{"compound": "quartz (SiO2)", "space_group": "P3221", "system": "substitutional Ge impurity at the Si site paired with a substitutional Mg impurity at the Si site, charge -1, spin 1/2, about C1 symmetry, nucleus: Si with 4 O at 1.61 to 1.62 Å, 5.78 Å from the atom with the most spin", "method": "DFT-HSE06", "remark": "HSE06, which gave the structure, may spread the hole too far; the isotropic part lacks core polarization", "principal ²⁹Si hyperfine value (smallest in size) [MHz]": 0.63, "principal ²⁹Si hyperfine value (middle in size) [MHz]": 1.23, "principal ²⁹Si hyperfine value (largest in size) [MHz]": 1.31}
{"compound": "monoclinic As2Se3", "space_group": "C2/m", "system": "substitutional K impurity at the As site, at the 4i position with 3 Se nearest neighbours at 2.47 Å on average", "method": "r2SCAN+rVV10", "distance from the K atom to its nearest neighbour, Se (charge 0) [Å]": 3.07, "displacement of the K atom from the lattice site (charge 0) [Å]": 0.54, "distance from the K atom to its nearest neighbour, Se (charge -2) [Å]": 3.10, "displacement of the K atom from the lattice site (charge -2) [Å]": 0.77}
{"compound": "polar Pca2₁ HfO2 containing Ca on 6.25% of cation sites together with compensating O-site vacancies on 3.12% of O sites", "system": "(001) film with εxx = εyy = +2% in the film plane, one Hf30Ca2O62 SQS supercell, homogeneous reversal, former spacer layers carrying the polarization afterwards and former polar layers acting as spacers", "method": "DFT-PBEsol", "remark": "the same calculation in r2SCAN+rVV10 missed its lab check; real films switch at far lower fields", "intrinsic coercive field from the path's steepest slope (forward) [MV/cm]": 17.5, "intrinsic coercive field from the path's steepest slope (backward) [MV/cm]": 17.8}
{"compound": "In-Ga-Zn oxide (amorphous, 5:1:3 metal atomic ratio)", "system": "O atom (bonded to 3 In and 1 Zn; 3.05 Å from the defect) at an O vacancy holding two H (charge +2; as one H on metal and a hydroxyl; the missing O was bonded to 2 In, 1 Ga and 1 Zn; nearest metals In at 2.2 Å, Zn at 2.2 Å, In at 2.3 Å, Ga at 2.3 Å and In at 3.4 Å)", "method": "DFT-r2SCAN", "remark": "such values missed their lab check; a learned potential made the glass", "quadrupole coupling C_Q of ¹⁷O [MHz]": -3.39, "field-gradient asymmetry η": 0.20}
{"compound": "amorphous In-Zn oxide (In:Zn = 1:2)", "system": "Zn atom (bonded to 4 O; 2.03 Å from the defect) at an O vacancy (charge +2; the missing O was bonded to 5 Zn; nearest metals Zn at 2.0 Å, Zn at 2.1 Å, Zn at 2.1 Å, Zn at 2.5 Å and Zn at 2.5 Å)", "method": "LAK on r2SCAN geometries", "remark": "such values missed their lab check; a learned potential made the glass; includes a lasting rearrangement of the glass", "quadrupole coupling C_Q of ⁶⁷Zn [MHz]": -20.7}
{"compound": "elementary step *H2O → *OH + *H on Rh(211) in the presence of 1.7 adsorbed MeCp per nm²", "system": "1.78 nm² of surface per periodic cell", "method": "r2SCAN+rVV10//rev-vdW-DF2", "remark": "the same calculation in rev-vdW-DF2 missed its lab check on clean surfaces' barriers; the layer has a lower arrangement that the search missed; counts from the reactant's rearranged layer; the slab's lower magnetic state isn't used", "reverse activation barrier from the separately adsorbed products [eV]": 1.44}
{"compound": "the aqueous cleavage of the Ge-O bond of Ge(OH)3-OGe(OH)3 (a cluster model of GeO2) by F⁻", "system": "4 further explicit waters, etchant at 1 mol/L, associative path", "method": "LC-ωPBE-D3(BJ)/SMD//B3LYP-D4", "remark": "this method missed its lab check", "Gibbs energy of the product complex relative to the separated reactants (25 °C) [kJ/mol]": 7.4}
{"compound": "In-Ga-Zn oxide (amorphous, 2:3:1 metal atomic ratio)", "system": "O atom (of a hydroxyl; neighbours In at 2.09 Å (which has 6 O), Ga at 2.15 Å (5 O), In at 2.29 Å (6 O); H at 0.978 Å; 0.98 Å from the defect) at interstitial H (charge +1; as a hydroxyl; nearest metals Ga at 2.5 Å, In at 2.6 Å, Ga at 2.7 Å, In at 2.9 Å and Ga at 2.9 Å), broadening = 1 eV, energy calibrated to expt. ZnO peak", "method": "r2SCAN with a full core hole", "remark": "such values missed their lab check; a learned potential made the glass", "onset of the O K-edge absorption (where the cross-section reaches 0.25 Mb) [eV]": 533.77, "centroid of the O K-edge absorption (over 528 to 548 eV) [eV]": 539.40, "peak energy of the O K-edge absorption (1st of 2 peaks) [eV]": 535.4, "peak energy of the O K-edge absorption (2nd of 2 peaks) [eV]": 538.1}
{"compound": "MgZnO2 (Pmc21) with In on 6.25% of the Mg sites (1.3×10²¹ cm⁻³)", "system": "ordered alloy, periodic array of neutral dopants, at the undoped r2SCAN lattice, no spin-orbit coupling", "method": "HSE06 on r2SCAN geometries", "remark": "not checked against measurements", "Fermi level above the conduction band edge (undoped host with as many electrons in rigid bands) [eV]": 1.103, "density of states at the Fermi level (undoped host with as many electrons in rigid bands) [per eV per cm³]": 2.2e+21}
{"compound": "β-Si3N4", "space_group": "P63/m", "system": "H interstitial paired with a H interstitial, spin-polarized, total moment 1 μB at charge state -1 and 0 μB at charge state -2, not the lowest-energy structure but a metastable one at charge state -2", "method": "DFT-HSE06", "remark": "one charge is never the lowest (negative U); the pair isn't bound at some charges; such energies were too low in their lab check", "vertical photoionization energy (electron release from charge -2) [eV]": 2.43, "vertical emission energy if radiative (hole capture at charge -2) [eV]": 3.34}
{"compound": "hydroxylated α-Al2O3(0001), with 15.3 bridging OH per nm²", "system": "reaction O-H* + TiF4 → O-TiF3* + HF (first ligand exchange), 1.37 nm² cell", "method": "transition-state theory on r2SCAN+rVV10", "remark": "this method missed its lab check on barriers", "log10 of the rate constant of crossing the barrier in s⁻¹ (from the adsorbed state, 100 °C)": 8.8, "log10 of the rate constant of crossing the barrier in s⁻¹ (from the adsorbed state, 200 °C)": 9.6, "log10 of the rate constant of crossing the barrier in s⁻¹ (from the adsorbed state, 300 °C)": 10.1, "log10 of the rate constant of crossing the barrier in s⁻¹ (from the adsorbed state, 400 °C)": 10.5}
{"compound": "amorphous Ga-Zn oxide (Ga:Zn = 1:2)", "system": "H atom (neighbours Zn at 1.66 Å (which has 3 O), Zn at 1.78 Å (4 O); nearest O at 2.53 and 2.67 Å) at an O vacancy holding one H (charge +1; as H on metal; the missing O was bonded to 4 Zn; nearest metals Zn at 1.7 Å, Zn at 2.0 Å, Zn at 2.2 Å, Zn at 2.7 Å and Zn at 3.2 Å)", "method": "DFT-r2SCAN", "remark": "such values missed their lab check, which had only other elements; a learned potential made the glass", "quadrupole coupling C_Q of ²H [MHz]": 0.053, "field-gradient asymmetry η": 0.36}
{"compound": "3C-SiC", "system": "substitutional Mn impurity at the Si site, 3C polytype, charge -1, spin 2, about Cs symmetry, nucleus: Mn with 4 C at 2.01 to 2.02 Å, part of the defect and with the most spin", "method": "PBEsol on HSE06 geometries", "remark": "not checked against measurements", "quadrupole coupling eQVzz/h of ⁵⁵Mn [MHz]": 25.7}
{"compound": "TaBr5 + (CH3)2NNH2 → Ta(CH3N(CH3)NH)Br4 + HBr (protonolysis, gas phase)", "method": "transition-state theory with Eckart tunneling on ωB97M-V//ωB97X-D3(BJ)", "remark": "this method missed its lab check on rates; overstated, as the saddle lies below the reactants", "log10 of the reaction probability per collision (100 °C, high-pressure limit)": -5.3, "log10 of the reaction probability per collision (200 °C, high-pressure limit)": -5.5, "log10 of the reaction probability per collision (300 °C, high-pressure limit)": -5.6, "log10 of the reaction probability per collision (400 °C, high-pressure limit)": -5.7}
{"compound": "free-standing (001) slab of tetragonal (P42/nmc) HfO2 with 4 cation layers", "system": "indexed to lattice parameters 3.6, 3.6 and 5.2 Å, clean slab with relaxed in-plane lattice vectors, areas of the bulk-truncated slab", "method": "r2SCAN+rVV10", "remark": "this method missed its lab check; the film left that phase as it relaxed, and what it became depends on the search", "change from the bulk in the spacing between cation layers 1 and 2 (counted from the surface, mean of both faces) [%]": -6.7, "change from the bulk in the spacing between cation layers 2 and 3 (counted from the surface, mean of both faces) [%]": 11.2}
{"compound": "In-Ga-Zn oxide (amorphous, 3:2:1 metal atomic ratio)", "system": "Ga atom (neighbours O at 1.80, 1.89 and 1.90 Å; nearest metal Zn at 2.66 Å; 1.83 Å from the defect) with the most spin in its sphere at an O vacancy with one H 3.4 Å away (charge 0; as H on metal; the missing O was bonded to 1 Ga and 3 Zn; the metals nearest to the vacant site are Zn at 1.7 Å, Ga at 1.8 Å, Zn at 2.0 Å, In at 3.2 Å and Ga at 3.5 Å)", "method": "LAK on r2SCAN geometries", "remark": "a learned potential made the glass; this form is never the stable one in HSE06", "net s spin on the atom (in its PAW sphere) [electrons]": 0.089, "net p spin on the atom (in its PAW sphere) [electrons]": 0.113, "net d spin on the atom (in its PAW sphere) [electrons]": 0.009}